DFT results

- otherwise H-terminated Si(001)-2×1, band of the umbrella of SiH3 bonded to Ge (one mode per cell) at the reacting site after the step SiH3CH3(g) → SiH3* + CH3* (at the two atoms of one dimer (bare Ge and bare Ge)), 2.4 nm² cell: rev-vdW-DF2 (remark: not checked against measurements; the product may have lower forms) infrared intensity (per cell, field normal to the surface) 120 km/mol